[MACE-MPA-0 (machine-learned potential)] Al₄Nb₂Y [I4/mmm, #139]: ΔE_f = -0.44 eV per atom
[DFT-PBEsol] Sn₄C₃Ge [I4̄2m, #121]: min. optical phonon freq. at Γ (imag. as negative) = 92.96 cm-1
[DFT-r2SCAN] MgBaGe [Pnma, #62] (remark: doubtful: the gap is so narrow that the bands may be inverted): orientationally averaged effective hole mass (harmonic average) = 0.201 m_0
[DFT-HSE06] ZnCd₂CaSe₄ [R3m, #160], at 4 GPa: computed band-gap energy = 1.87 eV